Simulation summary

We ran DFT-PBEsol on Zn$_{2}$SSe in C2 and found that its low-frequency dielectric constant is 9.7.

We ran DFT-r2SCAN on Sc$_{2}$CdSe$_{4}$ in P-42m (in the CdGa$_{2}$Se$_{4}$ lattice) and found that its low-frequency dielectric constant is 9.6.

We ran DFT-PBEsol on CrMg$_{2}$SO$_{8}$ in Amm2 and found that its low-frequency dielectric constant is 7.3.

When Cd$_{3}$Mg$_{2}$S$_{5}$ in Imm2 is calculated with DFT-PBEsol, the low-frequency dielectric constant is 8.3.

When silver aluminum telluride in I-42d ((110) biaxial strain, ε$_{∥}$ = +1.6%, ε$_{⊥}$ = 0) is calculated with DFT-r2SCAN, the low-frequency dielectric constant is 9.8.

When Sr4SbBr5 in C2/m is calculated with DFT-r2SCAN, the low-frequency dielectric constant is 7.1.

We ran DFT-r2SCAN on AgS$_{2}$ in Cc and found that its low-frequency dielectric constant is 10.0.

When LiBaScP2 in I-4m2 is calculated with DFT-PBEsol (remark: doubtful), the low-frequency dielectric constant is 23.4.

When LaGe$_{2}$TaO$_{8}$ in I-4 is calculated with DFT-PBEsol, the low-frequency dielectric constant is 37.9.

When BiAsTa₂O₈ in P-1 is calculated with DFT-r2SCAN, the low-frequency dielectric constant is 25.2.

We ran DFT-PBEsol on RhHfAs in F-43m (in the TiRhAs lattice) (remark: doubtful) and found that its low-frequency dielectric constant is 19.9.

When AsNO in P3$_{2}$ is calculated with DFT-PBEsol, the low-frequency dielectric constant is 9.6.

When Al$_{4}$SrS$_{7}$ in C2/c (+1% uniaxial deformation along [010]) is calculated with DFT-r2SCAN, the low-frequency dielectric constant is 9.0.

We ran DFT-PBEsol on InLiMg$_{2}$S$_{4}$ in I-42m and found that its low-frequency dielectric constant is 7.3.

When Sr4BaS5 in I4/mmm is calculated with DFT-r2SCAN, the low-frequency dielectric constant is 11.4.

We ran DFT-PBEsol on YSc5WO12 in P1 (-2% biaxial strain in the (001) plane) and found that its low-frequency dielectric constant is 27.0.

When Pb2Sb2O4BrCl in Amm2 is calculated with DFT-r2SCAN, the low-frequency dielectric constant is 27.4.

We ran DFT-r2SCAN on NaCuSe in Cmcm and found that its low-frequency dielectric constant is 10.2.

We ran DFT-r2SCAN on IGZO in R3m (+1.5% uniaxial deformation along [1-100]) and found that its low-frequency dielectric constant is 10.7.

We ran r2SCAN+D3(BJ) on Li3PS4 in I-42m (on the lattice of Li3PSe4) and found that its low-frequency dielectric constant is 10.5.

We ran PBEsol+D3(BJ) on Sr$_{2}$NaO$_{6}$I in R-3 and found that its low-frequency dielectric constant is 12.5.

We ran DFT-r2SCAN on InLiNa$_{2}$Br$_{6}$ in R3 and found that its low-frequency dielectric constant is 6.9.

We ran DFT-r2SCAN on ScKO$_{2}$ in P6$_{3}$/mmc (in the KLuO$_{2}$ lattice) and found that its low-frequency dielectric constant is 31.1.

When Cs3RbCu2P2 in Pm is calculated with DFT-PBEsol (remark: doubtful), the low-frequency dielectric constant is 13.9.

We ran DFT-PBEsol on SnTiHfO$_{6}$ in P312 (P = 1.5 GPa) and found that its low-frequency dielectric constant is 33.0.

We ran DFT-r2SCAN on BiCdS$_{2}$Br in C2/m and found that its low-frequency dielectric constant is 31.6.

When InSeO₃F in P2₁/m is calculated with DFT-r2SCAN, the low-frequency dielectric constant is 7.8.

We ran r2SCAN+D4 on hexagonal InGaO3 in P63/mmc (+2.25% shear strain between [0001] and [11-20]) and found that its low-frequency dielectric constant is 11.6.

When yttrium sulfide in R-3 is calculated with DFT-PBEsol, the low-frequency dielectric constant is 14.8.

When BiScS$_{3}$ in P2$_{1}$/m is calculated with DFT-PBEsol (remark: doubtful), the low-frequency dielectric constant is 29.0.

We ran DFT-PBEsol on ScAg$_{2}$BO$_{4}$ in I-4 and found that its low-frequency dielectric constant is 11.0.

When Cu$_{2}$MgSiSe$_{4}$ in I-42m is calculated with DFT-PBEsol (remark: doubtful), the low-frequency dielectric constant is 10.8.